DFT results

According to r²SCAN, Ni on Si's site in ZrSi2 [Cmcm] (the 4c Si site whose nearest neighbor is Si at 2.39 Å) (remark: not checked against measurements) has an E$_{f}$ − E$_{f}$,min for Ni sites, Zr-rich limit bounded by zero native defect formation energy of 0.00 eV, an E$_{f}$ − E$_{f}$,min for Ni sites, Si-rich limit bounded by zero native defect formation energy of 1.34 eV and a ΔE$_{f}$ relative to the most stable Ni site (midpoint chemical potentials) of 0.00 eV.
According to GGA-PBEsol, Ba$_{2}$Nb$_{5}$O$_{9}$ [P4/mmm, tetragonal] (crystal structure from r2SCAN) has a ρ₀λ product along a (constant mean free path approximation) of 20.5 ×10⁻¹⁶ Ω m², a ρ₀λ product along c (constant mean free path approximation) of 120 ×10⁻¹⁶ Ω m² and a ρ·λ (constant-MFP model, with ρ taken as 3/Tr σ) of 28.4 ×10⁻¹⁶ Ω m².
At the r²SCAN level, an O atom (bonded to 1 In and 2 Ga; 2.93 Å from the defect) at an O vacancy holding one H (charge -1; as H on metal; the missing O was bonded to 1 In and 3 Zn; nearest metals Zn at 1.7 Å, Zn at 1.9 Å, Zn at 2.6 Å, In at 3.1 Å and Ga at 3.3 Å) in InGaZnO$_{4}$ (amorphous) (remark: not checked against measurements; a learned potential made the glass; metals trap two of the electrons, and in HSE06 such forms are almost never as stable as charge +1; without the cell's charged background, about 0.2 eV higher per unit of positive charge; with the core hole its sign may differ) shows an initial-state O 1s core-level binding energy shift relative to the O average in the defect-free film of 0.32 eV and an initial-state oxygen 1s core-electron binding energy minus that of the same atom without the defect of 0.56 eV.
At the r²SCAN level, an extra Ga atom in PSG with P:Si = 1:8 (defect charge +1, energetically preferred site of each cell, arithmetic mean over cells) (remark: the glass is a bond-switching model) shows a Q$_{B}$(Ga) of 0.87 e and a total spin magnetic moment of 0 μ_B.
At the r2SCAN+rVV10 level, single Re atom on free-standing ML 1T-HfS$_{2}$ with a top-bottom S vacancy pair at the shortest possible separation (remark: not checked against measurements; leaving the opening costs more) shows a through-sheet diffusion barrier from where the atom lands of 1.38 eV.
At the rev-vdW-DF2//r2SCAN+rVV10 level, the reaction F* + SiF3* → SiF4 (ligand's removal by a reducing agent's fragment; following SiF4 → SiF3* + F*; the grafted Si is bonded to three Ru of the surface) on Ru(0001) surface, no adsorbates or surface termination groups (lateral cell area of 1.01 nm²) (remark: not checked against measurements; a higher saddle may lie on the way) shows an overall barrier height, largest energy difference between any state and a later, higher one, counting desorption of 0.28 eV.
According to transition-state theory on r2SCAN+rVV10, the reaction [C2H3O2]* + Hf(OiPr)4 → OiPr* + [C2H3O2]Hf(OiPr)3 (Hf(OiPr)4 = tetraisopropoxohafnium) at a full inhibitor layer of acetic acid (bound by AcOH + NH2* → C2H3O2* + NH3; 4.3 per nm²), less one molecule per cell, on amorphous Si$_{3}$N$_{4}$ with 4.3×10¹⁴ cm⁻² NH$_{2}$ and 4.3×10¹⁴ cm⁻² NH (supercell area 1.16 nm², p$_{gas}$ = 10 Pa) (remark: not checked against measurements; crowded by its periodic images; from a constrained structure, not a true saddle; its edge-sharing tetrahedra may be unusually reactive; one patch of a glass that a learned potential made; the slab has a lower form; with estimated vibrations) has a base-10 logarithm of the per-site net rate in s⁻¹ at 150 °C, assuming no competing reactions of -14.1, a base-10 logarithm of the per-site net rate in s⁻¹ at 250 °C, assuming no competing reactions of -12.7 and a base-10 logarithm of the per-site net rate in s⁻¹ at 350 °C, assuming no competing reactions of -11.6.
At the r²SCAN level, an O atom (bonded to 1 Ga and 2 Zn; to 1 Ga and 3 Zn without the defect; 3.63 Å from the defect) at interstitial H (charge -1; as a hydroxyl; nearest metals In at 2.4 Å, Zn at 2.5 Å, In at 2.6 Å, Zn at 2.6 Å and Ga at 3.5 Å) in amorphous In-Ga-Zn oxide (In:Ga:Zn = 1:1:4) (remark: such values missed their lab check; a learned potential made the glass; it may ionize in a larger cell; metals trap two of the electrons, and in HSE06 such forms are almost never as stable as charge +1) shows a ¹⁷O quadrupole coupling constant (C_Q) of -4.18 MHz and a quadrupolar asymmetry parameter η$_{Q}$ of 0.62.
According to transition-state theory on HSE06-D3(BJ)//r2SCAN+rVV10, tricarbonyl(trimethylenemethane)ruthenium adsorbed on a full inhibitor layer of pivalic acid (bound by tBuCOOH + OH* → C5H9O2* + H2O; 0.7 per nm²) on methylated amorphous SiO2 (a model of SiOCH), with 2.8 Si-CH3 and 1.4 OH per nm² (1.45 nm² cell) (remark: not checked against measurements; one patch of a glass that a learned potential made; the slab may have a lower form; with estimated vibrations) has a log10[k$_{des}$,mol (s⁻¹)] at 150 °C of 11.4 and a log10[k$_{des}$,mol (s⁻¹)] at 250 °C of 12.6.
At the r2SCAN+rVV10//rev-vdW-DF2 level, IrCl(CO) on Ir(111) (remark: the same calculation in rev-vdW-DF2 missed its lab check) shows a formation energy w.r.t. Ir(s) + CH$_{4}$(g) + H$_{2}$O(g) + HCl(g) + H$_{2}$(g) of 0.87 eV.
According to harmonic transition-state theory on rev-vdW-DF2, H$_{2}$O* dissociation to OH* + H* on Cl/Rh(111) with 7.0 Cl atoms/nm² (lateral cell area: 1.01 nm²) (remark: this method missed its lab check on clean surfaces' barriers) has a decadic logarithm of the forward rate coefficient in s⁻¹ at 200 °C of -0.7, a decadic logarithm of the forward rate coefficient in s⁻¹ at 300 °C of 1.8, a decadic logarithm of the forward rate coefficient in s⁻¹ at 400 °C of 3.5, a log10 of the reverse rate coefficient in s⁻¹ per surface site at 300 °C, for unit coverages of the reacting species of 9.6 and a log10 of the reactive sticking coefficient at 300 °C, neglecting site blocking by the layer of -9.9.
At the r2SCAN-D4//ωB97X-D3(BJ) level, the gas-phase ion-pair formation e⁻ + SnMe2I2 → SnMeI2⁻ + CH3⁺ + e⁻ (remark: not checked against measurements) shows a thermochemical threshold E$_{th}$(0 K) of 9.52 eV.
According to DFT-LDA, Al$_{0.67}$Sc$_{0.33}$N (wurtzite), La content 8.33% of cation sites ((0001) film, -1% biaxial strain, one Al$_{28}$Sc$_{16}$La$_{4}$N$_{48}$ SQS) (remark: the same calculation in r2SCAN+rVV10 missed its lab check) has an electromechanical coupling factor kt² of 16.5 %.
At the r2SCAN+rVV10//rev-vdW-DF2 level, Pt(PF$_{3}$)(ads) → Pt(ads) + PF$_{3}$(ads) on PtSi(011) (Si termination, axis order b < a < c) (remark: this method puts whole depositions too far uphill) shows a reaction energy with each species adsorbed separately of 1.61 eV.
At the rev-vdW-DF2 level, solid Ga(C6H14PSe2)3 (C6H14PSe2 has SMILES CC(C)P(=[Se])([Se-])C(C)C) (P21/c phase, molecular solid, 4 formula units in each primitive cell) shows an average gallium–selenium bond length of 2.448 Å, a closest approach of carbon and hydrogen atoms in different molecules of 2.71 Å, a min. intermol. H-H dist. of 2.16 Å and a closest approach of selenium and hydrogen atoms in different molecules of 2.86 Å.
At the r2SCAN+rVV10 level, a single Sb adatom at a close-packed step of Mo(110) (remark: the slab's magnetism may be an artefact) shows a first-neighbour Mo distance at the step foot of 2.78 Å, a Bader charge at the foot of the step of -0.50 e and a Hirshfeld spin moment, absolute value, at the step's foot of 0.00 μ_B.
According to scalar-relativistic r2SCAN, a free pair of neutral hydrogen and rhenium atoms (lowest-energy electronic solution found, head-on encounter, energy as E$_{CM}$) (remark: not checked against measurements; lacks spin-orbit coupling, which matters here) has a distance of closest approach at 1 eV of 1.183 Å, a distance of closest approach at 3 eV of 1.107 Å, a distance of closest approach at 10 eV of 0.953 Å, a distance of closest approach at 30 eV of 0.762 Å and a distance of closest approach at 100 eV of 0.545 Å.
At the HSE level, carbon at an interstitial site in diamond cubic silicon (charge -1, spin 1/2, about Cs symmetry, nucleus: Si with 1 C at 1.80 Å and 3 Si at 2.33 to 2.44 Å, 3.02 Å from the atom with the most spin) (remark: the isotropic part lacks core polarization) shows a ²⁹Si Fermi contact term of -69.2 MHz and an anisotropic HF interaction constant b for ²⁹Si (defined by A∥ = a + 2b) of -1.26 MHz.
At the r2SCAN+rVV10//rev-vdW-DF2 level, the reaction Al(CH3)(Cp)* → Al(CH3)* + (Cp)* on Al-terminated γ-TiAl(110) (remark: the same calculation in rev-vdW-DF2 missed its lab check; the slab's lower magnetic state isn't used) shows an activation barrier relative to the adsorbed reactant of 0.37 eV.
At the HSE06 on r2SCAN+rVV10 geometries level, a Pca2_1 HfO$_{2}$ (011) slab in vacuum (3 cation layers) (polar axis ∥ c, adsorbate-free, P+ and P− faces refer to the as-cut slab) (remark: not checked against measurements) shows a parent-crystal ΔE vs. bulk monoclinic (P21/c) of 72.4 meV per cation.
According to ωB97M-V/C-PCM//B3LYP-D4, the aqueous oxidation of the Si-H bond of Si(OSiH3)(SiH3)(OH)-H (a cluster model of silicon with oxygen) by HO2⁻ (multistep oxidation in 1 M etchant with 3 extra explicit solvent waters) (remark: this method missed its lab check; the change with temperature is unreliable; probably too high, as this functional overestimates saddles with a long O-O bond) has a common logarithm of the transition-state theory (TST) rate per bond per second in 1 molar etchant at 80 °C of 4.0.
According to r²SCAN, Be on Al's site in wurtzite AlN [P63mc] (in its lowest form at each charge) (remark: not checked against measurements) has a lowest principal value of the elastic dipole tensor for q = -1, E$_{F}$ = E$_{VBM}$ (positive = expansive) of -10.9 eV, an intermediate principal value of the elastic dipole tensor (positive = expansive) for charge state -1, Fermi level at the VBM of -1.8 eV and a largest elastic dipole eigenvalue at charge -1, Fermi energy at the valence-band maximum (positive if the lattice expands) of -1.8 eV.
According to r2SCAN + dilute-defect thermodynamics, an aluminum antisite on the nickel site in Al$_{3}$Ni [Pnma, orthorhombic] (remark: not checked against measurements) has a low-temperature effective formation energy at exact stoichiometry of 1.68 eV.
At the LAK on r2SCAN geometries level, Mo-doped SnO$_{2}$ (P42/mnm, 3.12% of Sn sites substituted, 8.6×10²⁰ cm⁻³) (periodic charge-neutral doping, pristine r2SCAN lattice constants, SOC not included) (remark: not checked against measurements) shows a mean energy of the second-lowest minority-spin Mo d level in the conduction band (above the valence band edge) of 4.67 eV, a bottom of the second-lowest minority-spin Mo d level in the conduction band (above the valence band edge) of 4.60 eV, a top of the second-lowest minority-spin Mo d level in the conduction band (above the valence band edge) of 4.75 eV, a filling of the second-lowest minority-spin Mo d level in the conduction band of 0.0 % and a share on Mo of the second-lowest minority-spin Mo d level in the conduction band of 66 %.
According to optB88-vdW//rev-vdW-DF2, CH$_{2}$N(CH$_{2}$)CH$_{2}$C(CH$_{2}$)O* dissociation into CH$_{2}$C(CH$_{2}$)O* and CH$_{2}$NCH$_{2}$* on Cu(111) (remark: not checked against measurements) has a reaction energy with each species adsorbed separately of 0.03 eV.
At the LAK on r2SCAN geometries level, an O atom (bonded to 4 In; to 3 In without the defect; 3.02 Å from the defect) at interstitial H (charge -1; as H on metal; nearest metals In at 1.9 Å, In at 2.0 Å, In at 2.9 Å, In at 3.1 Å and In at 3.1 Å) in In$_{2}$O$_{3}$ (amorphous) (remark: such values missed their lab check; a learned potential made the glass; usually not the lowest form at this charge) shows a ¹⁷O quadrupole coupling constant (C_Q) of -2.49 MHz.
At the transition-state theory on optB88-vdW//r2SCAN+rVV10 level, the reaction Ru(CO)3(dmbd·H)* + H2 → RuH(CO)3* + dmbd·H2 on amorphous Ta2O5 with 4.7 OH per nm², carrying the product of O-H* + Ru(dmbd)(CO)3 → O-Ru(CO)3(dmbd·H)* (1.27 nm² cell, gas at 10 Pa) (remark: not checked against measurements; a higher saddle may lie on the way; one patch of a glass that a learned potential made; the precursor's own reaction is doubtful; the slab has a lower form) shows a base-10 logarithm of the per-site net rate in s⁻¹ at 150 °C, assuming no competing reactions of -5.4, a base-10 logarithm of the per-site net rate in s⁻¹ at 250 °C, assuming no competing reactions of -3.8, a base-10 logarithm of the per-site net rate in s⁻¹ at 350 °C, assuming no competing reactions of -2.7 and a base-10 logarithm of the per-site net rate in s⁻¹ at 450 °C, assuming no competing reactions of -1.9.
At the HSE06 on r2SCAN geometries level, a Zn atom (bonded to 4 O; 3.74 Å from the defect) at interstitial H (charge -1; as a hydroxyl; nearest metals In at 2.4 Å, In at 2.5 Å, Ga at 2.9 Å, Ga at 2.9 Å and In at 3.1 Å) in amorphous mixed oxide of indium, gallium and zinc in the atomic proportions 4:2:3 (remark: such values missed their lab check; a learned potential made the glass; it may ionize in a larger cell; metals trap two of the electrons, and in HSE06 such forms are almost never as stable as charge +1; includes a lasting rearrangement of the glass) shows a ⁶⁷Zn NMR quadrupolar coupling parameter C_Q of -25.3 MHz.
According to ωB97M-V/C-PCM//B3LYP-D4, the aqueous-phase reaction of Al(OH)$_{2}$(NHAl(OH)$_{2}$(H$_{2}$O))(H$_{2}$O) with NH$_{2}$OH to give Al(OH)$_{2}$(ONH$_{2}$)(H$_{2}$O) and Al(OH)$_{2}$(NH$_{2}$)(H$_{2}$O) (1 mol dm⁻³ in pure water, undissociated forms, no explicit solvent) (remark: checked against only a few measurements) has a change in Gibbs energy on reaction at 25 °C of -57.5 kJ/mol.
At the ωB97M-V//ωB97X-D3(BJ) level, the gas-phase dissociation SnMe3(OH)⁻ → SnMe3⁻ + OH (remark: not checked against measurements; the ion is at best metastable) shows a 0 K dissociation energy of 2.12 eV.
At the PBEsol ΔSCF on r2SCAN+rVV10 geometries level, a C atom (bonded to H, 2 C and Ir; C-C 1.43 to 1.44 Å, C-Ir 2.11 Å; one of 2 alike) of gaseous (1,3-cyclohexadiene)(methylcyclopentadienyl)iridium (Ir(MeCp)(chd)) (isolated-molecule calculation) (remark: its lab check passed, but lacked some of these elements) shows a C 1s core ionization energy (vacuum-level reference, calibrated using one measured peak) of 290.06 eV and a shift in C 1s core ionisation energy relative to carbon attached to 4 H in CH$_{4}$ gas of -0.78 eV.
According to PBEsol on r2SCAN+rVV10 geometries, rutile TiO2 with 2 Al for Ti and 2 interstitial Li in 8 formula units (lowest arrangement found, stress-free, space group C2, the ideal rutile cell's axes a ≤ b) (remark: not checked against measurements) has an average BEC of O along a of -2.38 e, a site-averaged b-axis Born effective charge of oxygen of -2.48 e, a ⟨Z*$_{cc}$⟩ of O of -3.02 e, an average BEC of Li along a of 1.03 e, a site-averaged b-axis Born effective charge of lithium of 1.06 e and a ⟨Z*$_{cc}$⟩ of Li of 1.15 e.